Crystal; Case; Theory; Remark; Average interatomic distance in the bonds that stretch [Å]; Bond-parallel Cartesian force constant k∥ between the two bonded atoms [eV/Å²]; Share of the assigned vibration in the band [%]
amorphous SiO2 surface carrying 4.1 × 10¹⁴ OH/cm²; "band of the symmetric C-H stretch of CH2 bonded to C and Si (mixed with the symmetric C-H stretch of CH2 bonded to two C; one mode per cell) at the reacting site after the step O-H* + Si(nPr)Cl3 → O-Si(nPr)Cl2* + HCl, supercell cross-section 1.5 nm²"; r²SCAN+rVV10; "one small patch, and a learned potential made the glass; the product may have lower forms"; 1.098; 28.9; 60